LDA+SOC run on SiGe₄C (space group No. 156), +1.5% strain applied along the [11̄00] axis finished: N(E) within ~0.2 eV of E_F = 0.086 states/eV per atom
r2SCAN+SOC run on In4AuSb5 (space group Imm2) finished: N(E) within ~0.2 eV of E_F = 0.445 states/eV per atom
optB86b-vdW run on Ga4N3As (space group P3m1) finished: N(E) within ~0.2 eV of E_F = 0.142 states/eV per atom
optB88-vdW+U run on GdPd2In (space group Fm-3m) finished: N(E) within ~0.2 eV of E_F = 0.566 states/eV per atom, mean Fermi velocity ⟨v_F⟩ = 6.408 10⁵ m/s, electron spin polarization in an energy window around E_F = 3.19 %, maximum site-projected spin moment = 6.914 μB
rVV10 run on Sn₃TeS₃Se₂ (space group No. 156) finished: N(E) within ~0.2 eV of E_F = 0.208 states/eV per atom, arithmetic mean of the Voigt and Reuss shear moduli = 14.12 GPa, aggregate Young's modulus Y (VRH) = 37.17 GPa, elastic stiffness constant C11 = 82.30 GPa, elastic stiffness constant C12 = 33.25 GPa, elastic stiffness constant C13 = 20.18 GPa
r²SCAN run on ordered Ir₂Ge₀.₅Si₀.₅ (space group No. 123) finished: N(E) within ~0.2 eV of E_F = 0.814 states/eV per atom
DFT-LDA run on Fe₅Ge (space group No. 65) finished: N(E) within ~0.2 eV of E_F = 1.067 states/eV per atom, electron spin polarization in an energy window around E_F = -20.37 %, maximum site-projected spin moment = 2.356 μB
HSE run on ZrTi2AgN (space group P4/mmm), +2% uniaxial strain along [110] finished: N(E) within ~0.2 eV of E_F = 0.455 states/eV per atom, E_strain = 4.718 meV/atom, uniaxial stress (+ tensile, − compressive) = 5.175 GPa
PBEsol+SOC run on CrSnO₂ (space group No. 194) (remark: doubtful: the average over energy may be far from the value at the Fermi level itself, and can even change the other way) finished: N(E) within ~0.2 eV of E_F = 0.131 states/eV per atom
r2SCAN+rVV10 run on ZrIr2Pd (space group P4/mmm), on the lattice of ZrIr2Ni finished: N(E) within ~0.2 eV of E_F = 0.537 states/eV per atom, mean Fermi velocity ⟨v_F⟩ = 5.695 10⁵ m/s
HSE run on hcp Hf (space group P63/mmc) finished: N(E) within ~0.2 eV of E_F = 0.495 states/eV per atom, mean Fermi velocity ⟨v_F⟩ = 5.488 10⁵ m/s
GGA-PBEsol run on CaRhSi (space group No. 129) finished: N(E) within ~0.2 eV of E_F = 0.481 states/eV per atom, arithmetic mean of the Voigt and Reuss shear moduli = 51.44 GPa, aggregate Young's modulus Y (VRH) = 126.4 GPa, elastic stiffness constant C11 = 179.4 GPa, elastic stiffness constant C12 = 72.23 GPa, elastic stiffness constant C13 = 45.88 GPa
N12 run on SrCu2Ga (space group R-3m) finished: N(E) within ~0.2 eV of E_F = 0.522 states/eV per atom, mean Fermi velocity ⟨v_F⟩ = 5.971 10⁵ m/s
WC run on VGeP (space group No. 129), in the TaGeP lattice finished: N(E) within ~0.2 eV of E_F = 0.384 states/eV per atom
vdW-DF2 run on ordered Hf₁.₅Ti₀.₅CGe (space group No. 156) (remark: doubtful) finished: N(E) within ~0.2 eV of E_F = 0.433 states/eV per atom
HSE run on RuIrCu (space group P4/nmm) finished: N(E) within ~0.2 eV of E_F = 0.532 states/eV per atom
GGA-PBEsol run on CaRu₂P₂ (space group No. 139), in the CaCo₂P₂ lattice finished: N(E) within ~0.2 eV of E_F = 0.392 states/eV per atom
AM05 run on InPb (space group No. 123) finished: N(E) within ~0.2 eV of E_F = 0.490 states/eV per atom, mean Fermi velocity ⟨v_F⟩ = 12.73 10⁵ m/s
HSE run on ordered Hf₀.₅Zr₀.₂₅Ti₀.₂₅N (space group No. 65) (remark: doubtful: the k-mesh, or the interpolation on it, may be too coarse) finished: N(E) within ~0.2 eV of E_F = 0.238 states/eV per atom
GGA-PBEsol run on MnFeGa₂ (space group No. 225) finished: N(E) within ~0.2 eV of E_F = 1.054 states/eV per atom, mean Fermi velocity ⟨v_F⟩ = 2.121 10⁵ m/s, electron spin polarization in an energy window around E_F = -69.88 %, arithmetic mean of the Voigt and Reuss shear moduli = 41.52 GPa, aggregate Young's modulus Y (VRH) = 115.1 GPa, elastic stiffness constant C11 = 182.1 GPa
r²SCAN run on Ca₃PdAs₄ (space group No. 71), in the Sr₃PdAs₄ lattice finished: N(E) within ~0.2 eV of E_F = 0.273 states/eV per atom
AM05 run on CdSnZn₂Te₄ (space group No. 12), +3% isotropic strain within the (010) plane finished: N(E) within ~0.2 eV of E_F = 0.193 states/eV per atom
GGA-PBEsol run on NiAg3In2 (space group P2/m) finished: N(E) within ~0.2 eV of E_F = 0.357 states/eV per atom, direction-averaged Drude plasma frequency = 6.576 eV, bulk resistivity × MFP, directional mean = 10.54 10⁻¹⁶ Ω m²
GGA-PBEsol run on ordered YCuGe₀.₅Sn₀.₅ (space group No. 187) finished: N(E) within ~0.2 eV of E_F = 0.355 states/eV per atom, arithmetic mean of the Voigt and Reuss shear moduli = 55.67 GPa, aggregate Young's modulus Y (VRH) = 138.4 GPa, elastic stiffness constant C11 = 193.8 GPa, elastic stiffness constant C12 = 68.39 GPa, elastic stiffness constant C13 = 57.29 GPa